Relaxed structures from a DFT study of these cases:
- dicarbonyl(methylcyclopentadienyl)(nitrosyl)molybdenum adsorbed on amorphous Ta2O5 with 4.7 OH per nm²
- the reaction O-H* + Mo(MeCp)(CO)2(NO) → O-Mo(CO)2(NO)* + MeCpH (Mo(MeCp)(CO)2(NO) = dicarbonyl(methylcyclopentadienyl)(nitrosyl)molybdenum) on amorphous Ta2O5 with 4.7 OH per nm²
- the reaction Mo(MeCp)(CO)2(NO) → Mo(MeCp)(CO)(NO)* + CO (Mo(MeCp)(CO)2(NO) = dicarbonyl(methylcyclopentadienyl)(nitrosyl)molybdenum) on amorphous Ta2O5 with 4.7 OH per nm²
- the reaction Mo(MeCp)(CO)2(NO) → Mo(CO)2(NO)* + MeCp* (Mo(MeCp)(CO)2(NO) = dicarbonyl(methylcyclopentadienyl)(nitrosyl)molybdenum) on amorphous Ta2O5 with 4.7 OH per nm²

They can include metastable forms and reference structures, such as a clean host or a free molecule. Learned potentials proposed many of the starting structures, and made any amorphous part.

A slab (C8H19MoNO69Ta24), relaxed in r2SCAN+rVV10 with the first 49 atoms held:
122
Lattice="11.1278 0 0 -0.443 11.4116 0 0 0 35" pbc="T T F"
H 3.724 9.519 6
H 2.882 7.387 6.176
O 2.842 9.295 6.318
O 2.924 6.495 6.567
H 0.595 9.244 6.573
H 1.854 0.684 7.546
O 0.745 9.534 7.479
H 6.773 5.905 7.679
O 9.882 7.999 7.74
O 7.698 6.181 7.752
O 4.599 10.292 7.785
O 2.536 0.328 8.125
O 4.84 5.154 8.054
Ta 2.679 9.712 8.248
Ta 3.183 6.081 8.387
O 7.596 0.341 8.471
O 9.711 10.951 8.577
H 5.228 4.592 8.747
O 1.61 5.16 8.701
O 10.525 2.332 8.774
O 10.202 5.142 8.752
Ta 9.133 6.652 8.841
O 3.209 7.957 8.753
Ta 5.841 0.005 9.033
O 1.934 2.64 8.963
Ta 10.502 9.309 9.037
O 4.866 1.625 9.154
Ta 9.224 1.087 9.33
Ta 0.372 3.85 9.551
O 7.918 2.576 9.663
O 1.227 9.526 9.707
Ta 3.028 1.444 9.814
O 8.508 8.423 9.819
O 3.427 10.754 9.916
O -0.254 7.551 10.128
O 3.652 5.792 10.381
O 8.093 5.994 10.474
O 5.946 4.169 10.618
O 5.814 10.594 10.649
Ta 7.89 4.029 10.814
O 9.86 3.814 10.904
O 9.649 0.663 11.041
O 5.704 8.032 10.97
O 10.435 9.963 11.014
O 1.763 1.004 11.234
O 3.557 2.826 11.165
O 1.224 3.877 11.188
Ta 7.494 7.897 11.373
O 2.809 8.551 11.393
Ta 0.817 8.416 11.549
Ta 4.325 4.612 11.552
Ta 4.373 9.53 11.609
Ta -0.202 11.401 12.213
O 1.242 6.739 12.392
O 7.725 9.403 12.463
O 3.768 11.229 12.509
O -0.057 2.025 12.562
O 7.999 3.511 12.588
Ta 1.942 2.719 12.714
O 0.999 9.98 12.715
O 10.246 8.094 12.757
O 2.919 4.611 12.949
O 5.377 5.517 12.887
Ta 10.032 3.588 12.978
O 9.952 5.436 12.984
O 7.709 6.835 13.005
O 4.849 9.044 13.348
O 1.627 0.872 13.732
O 3.542 2.318 13.722
O 9.71 11.099 13.698
O 0.773 3.928 13.812
Ta 1.73 5.831 14.028
Ta 3.472 0.387 14.086
Ta 9.663 6.996 14.097
O 2.984 7.254 14.23
Ta 8.216 10.131 14.168
O 6.706 11.263 14.241
Ta 6.481 5.974 14.328
O 9.403 3.192 14.756
O 0.164 6.596 14.956
O 8.68 8.469 14.977
O 2.877 10.082 14.971
Ta 3.995 8.552 15.118
O 8.323 5.681 15.155
O 5.635 7.273 15.236
O 6.237 4.343 15.314
O 4.827 0.807 15.455
O 2.46 5.143 15.719
H 10.364 1.216 15.795
H 3.244 4.59 15.787
Ta 7.992 3.781 15.87
Ta 6.524 0.31 16.049
O 7.354 2.03 16.151
O 5.338 9.759 16.23
O 8.04 10.76 16.162
C 0.185 1.16 16.303
H 0.122 10.369 16.443
H 0.755 3.316 16.539
C 0.98 2.271 16.701
C 0.425 11.382 16.663
O 3.4 7.89 16.814
H 3.028 7 16.899
H 8.369 10.259 16.913
H 4.024 2.758 16.955
H 5.545 9.363 17.084
C 2.103 0.355 17.28
C 2.175 1.775 17.299
O 8.49 4.178 17.626
H 2.419 11.092 17.65
C 3.327 2.592 17.783
O 6.488 0.179 17.966
H 2.997 3.562 18.157
H 8.477 3.537 18.359
H 7.088 0.663 18.55
Mo 0.274 1.074 18.624
H 3.881 2.075 18.567
N 9.713 1.528 19.03
O 8.578 1.87 19.222
C -0.197 10.814 19.706
C 1.058 2.073 20.162
O -0.222 9.825 20.285
O 1.538 2.686 21.003

A slab (C8H19MoNO69Ta24), relaxed in r2SCAN+rVV10 with the first 49 atoms held:
122
Lattice="11.1278 0 0 -0.443 11.4116 0 0 0 35" pbc="T T F"
H 3.724 9.519 6
H 2.882 7.387 6.176
O 2.842 9.295 6.318
O 2.924 6.495 6.567
H 0.595 9.244 6.573
H 1.854 0.684 7.546
O 0.745 9.534 7.479
H 6.773 5.905 7.679
O 9.882 7.999 7.74
O 7.698 6.181 7.752
O 4.599 10.292 7.785
O 2.536 0.328 8.125
O 4.84 5.154 8.054
Ta 2.679 9.712 8.248
Ta 3.183 6.081 8.387
O 7.596 0.341 8.471
O 9.711 10.951 8.577
H 5.228 4.592 8.747
O 1.61 5.16 8.701
O 10.525 2.332 8.774
O 10.202 5.142 8.752
Ta 9.133 6.652 8.841
O 3.209 7.957 8.753
Ta 5.841 0.005 9.033
O 1.934 2.64 8.963
Ta 10.502 9.309 9.037
O 4.866 1.625 9.154
Ta 9.224 1.087 9.33
Ta 0.372 3.85 9.551
O 7.918 2.576 9.663
O 1.227 9.526 9.707
Ta 3.028 1.444 9.814
O 8.508 8.423 9.819
O 3.427 10.754 9.916
O -0.254 7.551 10.128
O 3.652 5.792 10.381
O 8.093 5.994 10.474
O 5.946 4.169 10.618
O 5.814 10.594 10.649
Ta 7.89 4.029 10.814
O 9.86 3.814 10.904
O 9.649 0.663 11.041
O 5.704 8.032 10.97
O 10.435 9.963 11.014
O 1.763 1.004 11.234
O 3.557 2.826 11.165
O 1.224 3.877 11.188
Ta 7.494 7.897 11.373
O 2.809 8.551 11.393
Ta 4.321 4.609 11.554
Ta 0.806 8.419 11.558
Ta 4.359 9.546 11.609
Ta -0.205 11.405 12.208
O -0.056 2.037 12.535
O 1.237 6.783 12.452
O 7.713 9.405 12.462
O 8.011 3.514 12.592
O 3.707 11.159 12.584
Ta 1.953 2.695 12.711
O 10.188 8.091 12.713
O 0.987 9.971 12.724
O 5.379 5.471 12.906
Ta 10.035 3.585 12.967
O 2.92 4.58 12.957
O 9.986 5.424 12.98
O 7.681 6.815 13.004
O 4.896 9.027 13.345
O 1.581 0.859 13.712
O 3.541 2.253 13.702
O 9.73 11.098 13.698
O 0.791 3.9 13.851
Ta 1.707 5.776 14.042
Ta 9.646 7.003 14.082
Ta 3.4 0.35 14.165
O 3.059 7.157 14.2
Ta 8.237 10.135 14.154
O 6.774 11.331 14.21
Ta 6.497 5.911 14.339
O 9.409 3.149 14.755
O 0.133 6.652 14.932
Ta 4.043 8.478 15.041
O 8.664 8.462 14.976
O 2.902 9.99 14.988
O 8.347 5.644 15.137
O 6.295 4.271 15.32
O 5.636 7.174 15.3
O 4.866 0.764 15.436
O 2.325 5.312 15.807
Ta 8.048 3.736 15.887
Ta 6.557 0.282 16.011
O 5.444 9.708 16.111
O 7.373 1.996 16.241
O 8.072 10.734 16.152
O 2.263 0.921 16.286
H 2.668 6.02 16.375
O 3.435 7.873 16.828
H 8.342 10.131 16.849
H 5.729 9.262 16.915
N 2.481 1.709 17.149
H 4.51 5.091 17.353
H 2.964 8.48 17.403
O 8.541 4.19 17.64
H 5.664 2.693 17.694
H 9.423 4.459 17.929
O 6.484 0.058 17.956
O 0.216 4.531 18.013
C 1.144 3.865 18.184
C 4.467 4.491 18.25
C 5.087 3.223 18.434
H 7.094 0.554 18.506
Mo 2.785 2.827 18.527
H 2.568 6.48 18.829
C 3.786 4.832 19.454
C 4.79 2.766 19.743
C 3.054 6.103 19.728
C 1.811 1.622 19.754
H 3.758 6.87 20.061
H 5.121 1.839 20.186
C 3.979 3.764 20.367
O 1.287 0.903 20.484
H 2.305 5.97 20.508
H 3.582 3.723 21.371

A slab (C8H19MoNO69Ta24), relaxed in r2SCAN+rVV10 with the first 49 atoms held:
122
Lattice="11.1278 0 0 -0.443 11.4116 0 0 0 35" pbc="T T F"
H 3.724 9.519 6
H 2.882 7.387 6.176
O 2.842 9.295 6.318
O 2.924 6.495 6.567
H 0.595 9.244 6.573
H 1.854 0.684 7.546
O 0.745 9.534 7.479
H 6.773 5.905 7.679
O 9.882 7.999 7.74
O 7.698 6.181 7.752
O 4.599 10.292 7.785
O 2.536 0.328 8.125
O 4.84 5.154 8.054
Ta 2.679 9.712 8.248
Ta 3.183 6.081 8.387
O 7.596 0.341 8.471
O 9.711 10.951 8.577
H 5.228 4.592 8.747
O 1.61 5.16 8.701
O 10.525 2.332 8.774
O 10.202 5.142 8.752
Ta 9.133 6.652 8.841
O 3.209 7.957 8.753
Ta 5.841 0.005 9.033
O 1.934 2.64 8.963
Ta 10.502 9.309 9.037
O 4.866 1.625 9.154
Ta 9.224 1.087 9.33
Ta 0.372 3.85 9.551
O 7.918 2.576 9.663
O 1.227 9.526 9.707
Ta 3.028 1.444 9.814
O 8.508 8.423 9.819
O 3.427 10.754 9.916
O -0.254 7.551 10.128
O 3.652 5.792 10.381
O 8.093 5.994 10.474
O 5.946 4.169 10.618
O 5.814 10.594 10.649
Ta 7.89 4.029 10.814
O 9.86 3.814 10.904
O 9.649 0.663 11.041
O 5.704 8.032 10.97
O 10.435 9.963 11.014
O 1.763 1.004 11.234
O 3.557 2.826 11.165
O 1.224 3.877 11.188
Ta 7.494 7.897 11.373
O 2.809 8.551 11.393
Ta 0.807 8.436 11.547
Ta 4.331 4.614 11.553
Ta 4.377 9.52 11.609
Ta 0.228 0 12.216
O 1.225 6.778 12.44
O 7.705 9.409 12.46
O 3.752 11.202 12.515
O -0.051 2.033 12.557
O 8.006 3.515 12.59
Ta 1.951 2.708 12.717
O 10.204 8.101 12.714
O 0.988 9.985 12.722
O 5.379 5.519 12.882
Ta 10.04 3.598 12.977
O 2.935 4.587 12.975
O 9.965 5.437 12.974
O 7.699 6.826 12.995
O 4.86 9.024 13.341
O 1.602 0.862 13.741
O 3.546 2.267 13.698
O 9.689 11.104 13.691
O 0.793 3.93 13.83
Ta 1.758 5.834 14.017
Ta 3.439 0.341 14.089
Ta 9.655 7.011 14.078
O 3.137 7.106 14.199
Ta 8.196 10.131 14.162
O 6.686 11.264 14.243
Ta 6.488 5.963 14.329
O 9.416 3.177 14.752
O 0.148 6.66 14.916
O 2.877 10.007 14.941
O 8.673 8.476 14.972
O 8.332 5.667 15.14
Ta 4.026 8.504 15.118
O 6.249 4.327 15.299
O 5.701 7.286 15.262
O 4.791 0.76 15.461
H 10.285 1.063 15.831
Ta 7.996 3.763 15.855
O 2.219 5.36 15.893
Ta 6.498 0.301 16.05
O 7.342 2.015 16.133
O 5.314 9.737 16.239
O 8.005 10.739 16.165
C 0.129 1.053 16.294
H 0.611 3.221 16.405
H 1.501 5.215 16.515
H 0.155 10.284 16.5
C 0.899 2.204 16.617
H 3.821 2.974 16.667
H 3 6.886 16.735
C 0.427 11.316 16.666
O 3.36 7.796 16.753
H 8.334 10.224 16.907
H 5.612 9.305 17.048
C 2.117 0.358 17.211
C 2.141 1.781 17.174
C 3.286 2.655 17.565
O 8.514 4.152 17.61
H 2.473 11.139 17.575
O 6.47 0.185 17.967
H 2.951 3.556 18.078
H 3.985 2.118 18.208
H 8.493 3.511 18.342
H 7.089 0.642 18.55
Mo 0.319 1.063 18.608
N 9.76 1.502 19.035
O 8.623 1.837 19.22
C -0.085 10.847 19.758
C 1.126 2.14 20.08
O -0.074 9.882 20.378
O 1.618 2.797 20.88

A slab (C8H19MoNO69Ta24), relaxed in r2SCAN+rVV10 with the first 49 atoms held:
122
Lattice="11.1278 0 0 -0.443 11.4116 0 0 0 35" pbc="T T F"
H 3.724 9.519 6
H 2.882 7.387 6.176
O 2.842 9.295 6.318
O 2.924 6.495 6.567
H 0.595 9.244 6.573
H 1.854 0.684 7.546
O 0.745 9.534 7.479
H 6.773 5.905 7.679
O 9.882 7.999 7.74
O 7.698 6.181 7.752
O 4.599 10.292 7.785
O 2.536 0.328 8.125
O 4.84 5.154 8.054
Ta 2.679 9.712 8.248
Ta 3.183 6.081 8.387
O 7.596 0.341 8.471
O 9.711 10.951 8.577
H 5.228 4.592 8.747
O 1.61 5.16 8.701
O 10.525 2.332 8.774
O 10.202 5.142 8.752
Ta 9.133 6.652 8.841
O 3.209 7.957 8.753
Ta 5.841 0.005 9.033
O 1.934 2.64 8.963
Ta 10.502 9.309 9.037
O 4.866 1.625 9.154
Ta 9.224 1.087 9.33
Ta 0.372 3.85 9.551
O 7.918 2.576 9.663
O 1.227 9.526 9.707
Ta 3.028 1.444 9.814
O 8.508 8.423 9.819
O 3.427 10.754 9.916
O -0.254 7.551 10.128
O 3.652 5.792 10.381
O 8.093 5.994 10.474
O 5.946 4.169 10.618
O 5.814 10.594 10.649
Ta 7.89 4.029 10.814
O 9.86 3.814 10.904
O 9.649 0.663 11.041
O 5.704 8.032 10.97
O 10.435 9.963 11.014
O 1.763 1.004 11.234
O 3.557 2.826 11.165
O 1.224 3.877 11.188
Ta 7.494 7.897 11.373
O 2.809 8.551 11.393
Ta 0.81 8.428 11.543
Ta 4.328 4.613 11.553
Ta 4.378 9.511 11.612
Ta -0.209 11.406 12.215
O 1.22 6.762 12.404
O 7.701 9.415 12.448
O 3.765 11.202 12.512
O -0.04 2.032 12.558
O 8.01 3.513 12.588
Ta 1.951 2.72 12.717
O 10.197 8.096 12.7
O 0.985 9.98 12.732
O 5.373 5.513 12.892
Ta 10.044 3.595 12.975
O 2.919 4.6 12.953
O 9.962 5.433 12.996
O 7.694 6.829 13.003
O 4.819 8.995 13.345
O 3.566 2.281 13.679
O 9.69 11.117 13.685
O 1.619 0.868 13.774
O 0.793 3.924 13.846
Ta 1.751 5.849 14.017
Ta 3.469 0.369 14.079
Ta 9.642 7.027 14.074
Ta 8.175 10.171 14.148
O 3.065 7.159 14.236
O 6.637 11.271 14.214
Ta 6.48 5.96 14.337
O 9.409 3.164 14.748
O 0.145 6.687 14.909
O 8.661 8.512 14.954
O 2.896 10.062 15.01
O 8.339 5.688 15.162
Ta 4.018 8.538 15.156
O 6.279 4.327 15.307
O 5.663 7.26 15.272
O 4.795 0.789 15.478
O 2.313 5.281 15.83
Ta 8.035 3.786 15.868
H 0.02 9.678 15.912
Ta 6.522 0.348 16.042
O 8.011 10.836 16.107
O 7.337 2.056 16.176
O 5.421 9.701 16.155
H 1.87 4.561 16.287
H 1.023 0.859 16.452
H 6.031 9.146 16.666
H 3.005 6.887 16.78
O 3.356 7.797 16.779
C 0.342 9.559 16.937
H 8.479 10.484 16.882
H 2.701 0.646 16.999
C 1.65 0.571 17.298
H -0.006 7.391 17.331
O 8.607 4.164 17.622
C 0.341 8.349 17.688
C 0.922 10.584 17.734
O 6.427 0.173 17.95
H 1.5 1.287 18.107
H 8.777 3.479 18.278
O 7.331 8.652 18.295
N 8.393 9.122 18.516
H 5.816 10.792 18.464
C 9.858 0.297 18.818
O 9.56 1.41 18.772
Mo 10.039 9.829 18.828
C 0.906 8.621 18.958
C 1.261 10.006 18.988
H 1.078 7.905 19.746
H 1.739 10.523 19.807
C 9.767 9.78 20.795
O 9.638 9.725 21.934

A slab (C8H19MoNO69Ta24), relaxed in r2SCAN+rVV10 with the first 49 atoms held:
122
Lattice="11.1278 0 0 -0.443 11.4116 0 0 0 35" pbc="T T F"
H 3.724 9.519 6
H 2.882 7.387 6.176
O 2.842 9.295 6.318
O 2.924 6.495 6.567
H 0.595 9.244 6.573
H 1.854 0.684 7.546
O 0.745 9.534 7.479
H 6.773 5.905 7.679
O 9.882 7.999 7.74
O 7.698 6.181 7.752
O 4.599 10.292 7.785
O 2.536 0.328 8.125
O 4.84 5.154 8.054
Ta 2.679 9.712 8.248
Ta 3.183 6.081 8.387
O 7.596 0.341 8.471
O 9.711 10.951 8.577
H 5.228 4.592 8.747
O 1.61 5.16 8.701
O 10.525 2.332 8.774
O 10.202 5.142 8.752
Ta 9.133 6.652 8.841
O 3.209 7.957 8.753
Ta 5.841 0.005 9.033
O 1.934 2.64 8.963
Ta 10.502 9.309 9.037
O 4.866 1.625 9.154
Ta 9.224 1.087 9.33
Ta 0.372 3.85 9.551
O 7.918 2.576 9.663
O 1.227 9.526 9.707
Ta 3.028 1.444 9.814
O 8.508 8.423 9.819
O 3.427 10.754 9.916
O -0.254 7.551 10.128
O 3.652 5.792 10.381
O 8.093 5.994 10.474
O 5.946 4.169 10.618
O 5.814 10.594 10.649
Ta 7.89 4.029 10.814
O 9.86 3.814 10.904
O 9.649 0.663 11.041
O 5.704 8.032 10.97
O 10.435 9.963 11.014
O 1.763 1.004 11.234
O 3.557 2.826 11.165
O 1.224 3.877 11.188
Ta 7.494 7.897 11.373
O 2.809 8.551 11.393
Ta 4.324 4.607 11.554
Ta 0.806 8.42 11.552
Ta 4.373 9.518 11.588
Ta -0.211 11.403 12.216
O 1.222 6.77 12.41
O 7.706 9.413 12.455
O 3.747 11.197 12.495
O -0.046 2.033 12.557
O 8.006 3.5 12.582
Ta 1.946 2.711 12.716
O 10.189 8.095 12.715
O 0.996 9.984 12.723
O 2.914 4.584 12.948
O 5.379 5.463 12.918
Ta 10.029 3.593 12.973
O 9.954 5.431 12.995
O 7.667 6.827 13.009
O 4.847 9.038 13.334
O 3.556 2.264 13.688
O 9.704 11.106 13.691
O 1.607 0.868 13.771
O 0.785 3.918 13.846
Ta 1.715 5.804 14.024
Ta 3.45 0.344 14.068
Ta 9.636 7.021 14.09
O 3.03 7.215 14.148
Ta 8.191 10.165 14.153
O 6.708 11.321 14.217
Ta 6.478 5.937 14.356
O 9.38 3.183 14.747
O 0.138 6.664 14.916
O 8.633 8.49 14.964
O 2.876 10.041 15.009
Ta 4.002 8.512 15.066
O 8.331 5.685 15.154
O 5.598 7.209 15.302
O 4.805 0.76 15.435
O 6.297 4.318 15.357
O 2.398 5.328 15.75
Ta 8.057 3.776 15.921
Ta 6.522 0.349 16.041
O 5.454 9.69 16.064
O 7.331 2.047 16.222
O 7.997 10.784 16.152
H 3.506 3.046 16.31
H 2.795 6.016 16.313
H 6.115 9.095 16.438
O 3.336 7.839 16.794
H 8.443 10.423 16.921
O 10.3 1.735 17.163
H 2.544 8.16 17.232
C 3.461 2.896 17.378
H 3.018 0.72 17.609
N 0.034 2.32 17.717
O 8.587 4.255 17.654
O 6.326 0.143 17.939
C 3.2 1.681 18.067
O 0.481 6.08 18.096
H 9.356 3.979 18.165
H 3.878 4.941 18.155
C 0.781 4.982 18.258
C 3.659 3.902 18.359
H 5.531 10.785 18.391
Mo 1.409 3.128 18.586
C 3.241 1.941 19.463
C 3.537 3.328 19.652
H 3.109 1.217 20.253
C 0.452 3.107 20.307
H 3.569 5.074 20.899
C 3.791 4.008 20.958
H 4.842 3.902 21.238
O -0.058 3.064 21.339
H 3.189 3.577 21.758

A slab (C8H19MoNO69Ta24), relaxed in r2SCAN+rVV10 with the first 49 atoms held:
122
Lattice="11.1278 0 0 -0.443 11.4116 0 0 0 35" pbc="T T F"
H 3.724 9.519 6
H 2.882 7.387 6.176
O 2.842 9.295 6.318
O 2.924 6.495 6.567
H 0.595 9.244 6.573
H 1.854 0.684 7.546
O 0.745 9.534 7.479
H 6.773 5.905 7.679
O 9.882 7.999 7.74
O 7.698 6.181 7.752
O 4.599 10.292 7.785
O 2.536 0.328 8.125
O 4.84 5.154 8.054
Ta 2.679 9.712 8.248
Ta 3.183 6.081 8.387
O 7.596 0.341 8.471
O 9.711 10.951 8.577
H 5.228 4.592 8.747
O 1.61 5.16 8.701
O 10.525 2.332 8.774
O 10.202 5.142 8.752
Ta 9.133 6.652 8.841
O 3.209 7.957 8.753
Ta 5.841 0.005 9.033
O 1.934 2.64 8.963
Ta 10.502 9.309 9.037
O 4.866 1.625 9.154
Ta 9.224 1.087 9.33
Ta 0.372 3.85 9.551
O 7.918 2.576 9.663
O 1.227 9.526 9.707
Ta 3.028 1.444 9.814
O 8.508 8.423 9.819
O 3.427 10.754 9.916
O -0.254 7.551 10.128
O 3.652 5.792 10.381
O 8.093 5.994 10.474
O 5.946 4.169 10.618
O 5.814 10.594 10.649
Ta 7.89 4.029 10.814
O 9.86 3.814 10.904
O 9.649 0.663 11.041
O 5.704 8.032 10.97
O 10.435 9.963 11.014
O 1.763 1.004 11.234
O 3.557 2.826 11.165
O 1.224 3.877 11.188
Ta 7.494 7.897 11.373
O 2.809 8.551 11.393
Ta 0.815 8.41 11.549
Ta 4.326 4.613 11.554
Ta 4.376 9.519 11.609
Ta -0.204 11.396 12.213
O 1.218 6.734 12.382
O 7.711 9.403 12.467
O 3.772 11.22 12.508
O -0.041 2.023 12.565
O 8.011 3.51 12.584
Ta 1.95 2.719 12.715
O 10.215 8.098 12.724
O 0.986 9.973 12.734
O 2.917 4.608 12.948
O 5.376 5.514 12.892
Ta 10.049 3.596 12.962
O 9.957 5.436 12.998
O 7.7 6.829 13.006
O 4.832 9.019 13.342
O 3.568 2.309 13.697
O 9.688 11.118 13.682
O 1.641 0.874 13.768
O 0.786 3.921 13.827
Ta 1.753 5.848 14.031
Ta 3.5 0.397 14.084
Ta 9.663 7.018 14.09
O 3.011 7.243 14.176
Ta 8.194 10.153 14.167
Ta 6.486 5.965 14.33
O 6.692 11.276 14.25
O 9.401 3.181 14.738
O 0.168 6.663 14.934
O 8.675 8.483 14.973
O 2.89 10.091 15.011
Ta 3.989 8.554 15.131
O 8.337 5.696 15.173
O 6.292 4.304 15.277
O 5.639 7.253 15.26
O 4.851 0.796 15.456
H 0.539 10.549 15.575
O 2.421 5.232 15.749
H -0.036 1.627 15.771
Ta 8.03 3.776 15.87
Ta 6.542 0.345 16.089
H 2.787 4.411 16.1
O 7.393 2.039 16.247
O 5.39 9.71 16.157
O 7.969 10.733 16.174
C 0.046 10.973 16.437
C 11.071 0.874 16.546
H 6.016 9.13 16.605
H 3.019 6.862 16.738
O 3.324 7.788 16.747
H 8.494 10.472 16.938
O 3.508 2.883 17.118
H 1.071 8.566 17.449
N 2.806 2.024 17.511
H 10.478 8.199 17.503
O 8.639 4.206 17.606
C -0.213 10.275 17.653
C 10.482 1.006 17.83
H 8.967 5.058 17.903
C 0.128 8.847 17.921
O 6.369 0.184 17.981
Mo 1.665 0.756 18.121
H 9.957 1.868 18.212
H 5.428 10.94 18.477
C 10.221 11.17 18.513
C 2.691 10.952 18.645
O 3.528 10.219 18.947
H 0.199 8.646 18.99
H 9.886 10.944 19.516
C 1.706 1.559 19.928
O 1.684 2.038 20.971

A slab (H12O66Ta24), relaxed in r2SCAN+rVV10 with the first 49 atoms held:
102
Lattice="11.1278 0 0 -0.443 11.4116 0 0 0 35" pbc="T T F"
H 3.724 9.519 6
H 2.882 7.387 6.176
O 2.842 9.295 6.318
O 2.924 6.495 6.567
H 0.595 9.244 6.573
H 1.854 0.684 7.546
O 0.745 9.534 7.479
H 6.773 5.905 7.679
O 9.882 7.999 7.74
O 7.698 6.181 7.752
O 4.599 10.292 7.785
O 2.536 0.328 8.125
O 4.84 5.154 8.054
Ta 2.679 9.712 8.248
Ta 3.183 6.081 8.387
O 7.596 0.341 8.471
O 9.711 10.951 8.577
H 5.228 4.592 8.747
O 1.61 5.16 8.701
O 10.525 2.332 8.774
O 10.202 5.142 8.752
Ta 9.133 6.652 8.841
O 3.209 7.957 8.753
Ta 5.841 0.005 9.033
O 1.934 2.64 8.963
Ta 10.502 9.309 9.037
O 4.866 1.625 9.154
Ta 9.224 1.087 9.33
Ta 0.372 3.85 9.551
O 7.918 2.576 9.663
O 1.227 9.526 9.707
Ta 3.028 1.444 9.814
O 8.508 8.423 9.819
O 3.427 10.754 9.916
O -0.254 7.551 10.128
O 3.652 5.792 10.381
O 8.093 5.994 10.474
O 5.946 4.169 10.618
O 5.814 10.594 10.649
Ta 7.89 4.029 10.814
O 9.86 3.814 10.904
O 9.649 0.663 11.041
O 5.704 8.032 10.97
O 10.435 9.963 11.014
O 1.763 1.004 11.234
O 3.557 2.826 11.165
O 1.224 3.877 11.188
Ta 7.494 7.897 11.373
O 2.809 8.551 11.393
Ta 4.312 4.604 11.552
Ta 0.813 8.406 11.568
Ta 4.361 9.526 11.556
Ta -0.202 11.389 12.223
O 1.328 6.79 12.494
O 7.672 9.4 12.489
O 3.813 11.218 12.5
O -0.049 2.02 12.588
O 7.995 3.512 12.585
Ta 1.928 2.745 12.72
O 10.253 8.061 12.749
O 1.023 9.976 12.705
O 2.894 4.655 12.919
O 5.383 5.481 12.892
Ta 10.018 3.59 12.986
O 9.917 5.427 13.021
O 7.694 6.841 13.032
O 4.8 8.956 13.288
O 3.566 2.377 13.711
O 9.732 10.999 13.668
O 1.684 0.883 13.754
O 0.758 3.949 13.812
Ta 3.554 0.453 14.06
Ta 1.753 5.843 14.133
Ta 9.642 7.025 14.127
O 7.421 0.28 14.165
Ta 8.148 10.192 14.184
Ta 6.49 5.904 14.331
O 2.861 7.363 14.638
O 9.376 3.157 14.773
O 0.135 6.548 14.986
O 8.713 8.514 14.999
Ta 4.131 8.633 15.086
O 3.057 10.191 15.052
O 8.328 5.699 15.202
O 5.003 0.904 15.321
O 6.326 4.238 15.277
O 5.555 7.113 15.284
O 6.101 9.688 15.386
H 3.208 4.172 15.572
O 2.614 4.927 15.59
Ta 8.073 3.807 15.94
Ta 6.688 0.446 15.973
H 6.419 9.174 16.14
O 8.221 10.962 16.153
O 7.414 2.113 16.524
H 8.505 10.41 16.886
O 4.198 8.667 17.053
H 4.386 7.852 17.527
O 8.659 4.38 17.644
O 5.717 11.088 17.629
H 5.165 10.293 17.728
H 8.764 3.83 18.423
